DFT results

ωB97M-V//ωB97X-D3(BJ) gives gas-phase ligand exchange between AlH₂F and SiH₄ to form AlH₃ and SiH₃F (remark: not checked against measurements; the saddle lies below the separated products) an enthalpy barrier at 298 K with respect to the free reactants on the singlet potential energy surface of 50.4 kJ mol⁻¹.
r2SCAN predicts that an In atom (bonded to 5 O and 1 H; to 6 O without the defect; 2.06 Å from the defect) at an O vacancy holding one H (charge -1; as H on metal; the missing O was bonded to 1 In and 2 Zn; nearest metals Zn at 1.8 Å, Zn at 2.0 Å, In at 2.1 Å, In at 3.3 Å and Ga at 3.4 Å) in amorphous In-Ga-Zn oxide (In:Ga:Zn = 3:1:2) (remark: not checked against measurements; a learned potential made the glass; it may ionize in a larger cell; metals trap two of the electrons, and in HSE06 such forms are almost never as stable as charge +1; without the cell's charged background, about 0.2 eV higher per unit of positive charge; with the core hole its sign may differ) has an initial-state In 1s core-level binding energy shift relative to the In average in the defect-free film of 0.34 eV and a defect-induced initial-state shift in the In 1s binding energy of the same atom of 0.42 eV.
HSE06 predicts that the point defect Be_Pb in rocksalt PbSe (Fm3̄m, No. 225) has a shortest Be–Se separation, defect charge 0 of 2.16 angstrom and a magnitude of the Be displacement from its lattice site for defect charge 0 of 1.29 angstrom.
HSE06 on r2SCAN geometries predicts that an O atom (bonded to 1 In and 2 Ga at 1.83 to 2.31 Å) in a-InGaZnO₄ obtained at a quenching rate of 3 K ps⁻¹ (defect-free quenched configuration #6) (remark: such values missed their lab check; a learned potential made the glass; the sign means little, as η is near 1) has an oxygen-17 quadrupolar coupling C_Q of -4.33 MHz.
r2SCAN+rVV10 gives a free-standing SnO₂(110) thin film (rutile, P42/mnm, 6 cation layers) (p(2×1), clean surfaces, 1 substitutional Zn at Sn sites with 1 O vacancy per 43 Å² cell, dopants in the surface cation layer) (remark: this method missed its lab check) a segregation energy relative to the film centre, negative if favourable of -1.970 eV per Zn.
r2SCAN predicts that an O atom (bonded to 1 In and 3 Zn; 2.79 Å from the defect) at an O vacancy holding two H (charge 0; as two H on metals; the missing O was bonded to 2 In and 1 Zn; nearest metals Zn at 1.8 Å, In at 1.9 Å, In at 2.4 Å, In at 3.1 Å and Zn at 3.6 Å) in In-Zn-O in the amorphous phase (In:Zn at. ratio 1:2) (remark: such values missed their lab check; a learned potential made the glass) has an oxygen-17 quadrupolar coupling C_Q of -3.03 MHz and an electric-field-gradient (EFG) asymmetry η of 0.57.
rev-vdW-DF2//r2SCAN+rVV10 predicts that the etch step (*O)2HfF2 + HF(g) + H2O(g) → (*O)HfF3 + *OH + H2O(g) (HF breaking the Hf-O back bond, with H2O as the proton's relay; once the site has reacted with 1 HF; Hf in place of the reacting Si atom; the site also has a dative bond to *OH) on α-cristobalite SiO2(101) with 4.9 single silanols per nm² (1.63 nm² cell) (remark: not checked against measurements; the path runs on past a lower adduct) has an energy of reaction for infinitely separated reactants and products of -0.49 eV, a reaction energy from separated reactants to adsorbed products of -0.98 eV and an E_des of the gaseous product of 0.49 eV.
r2SCAN predicts that Li/Ta co-substituted AlN in the layered hexagonal phase, kept flat, with cation-site fractions of 16.7% and 16.7%, respectively (0 GPa, Al₃₂Li₈Ta₈N₄₈ quasirandom supercell, single configuration) (remark: not checked against measurements) has an a-axis lattice constant of 3.365 angstrom and a c lattice parameter of 4.268 angstrom.